First-principles data

formula & symmetry & system & method & remark & result & lab value \\
\hline
PtSe$_4$Ti & P-3m1 & antimony-for-platinum substitution, 1 in 6 & PET-MAD-S 1.6 (machine-learned potential) & doubtful: it includes the strain energy of another functional's geometry & substitution energy 0.79 eV & - \\
FePdSi$_4$ & R-3m & - & revTPSS & - & density of states within about 0.4 eV of the Fermi level 0.353 states/eV per atom & - \\
BiSbTe$_3$ & R3m & 2D form, 1 layer & r2SCAN+rVV10 & doubtful & electron affinity 4.33 eV & - \\
MoS$_6$W$_2$ & Cm & 2D form, 2 layers & HSE06@PBE & - & theoretical smallest direct gap 2.221 eV & - \\
(100)-oriented ordered Ge$_{0.5}$Si$_{0.5}$O$_2$ surface & Cmmm & 12.1 Å film & SCAN & - & ionization potential 8.46 eV & - \\
O$_5$SnW & Pmc2$_1$ & - & r2SCAN+SOC & - & hole mass (harmonic mean over directions) 4.703 m_e & - \\
ordered Sn$_{0.5}$Si$_{2.5}$N$_4$ & Pm & neutral silicon vacancy (site 4 of 5), 28-atom cell, from the pure elements & PBEsol+D3(BJ) & doubtful: it includes the strain energy of another functional's geometry & formation energy 10.47 eV & - \\
cubic AlSb & - & - & RPBE & - & formation energy -0.19 eV/atom & formation enthalpy -50.4 kJ/mol (zincblende, 298.15 K) \\
alpha-ClHfN & - & 2D form, 2 layers & LDA & - & theoretical band gap 2.14 eV & bulk ClHfN (β, R-3m): band gap 3.5 eV (indirect, approximate) \\
(10-10)-oriented wurtzite CdSe surface & - & 7.4 Å film & rVV10 & - & electron affinity 4.43 eV & CdSe (wurtzite, P63mc): electron affinity 4.95 eV (300 K) \\
BiGeScTe$_4$ & R3m & - & r²SCAN & doubtful: it includes the strain energy of another functional's geometry & formation energy -0.59 eV/atom & - \\
ordered SnS$_{0.5}$Se$_{0.5}$Te & P3m1 & bismuth-for-tellurium substitution (site 1 of 2), 1 in 8 & PBE+D3(BJ) & - & substitution energy 0.05 eV & - \\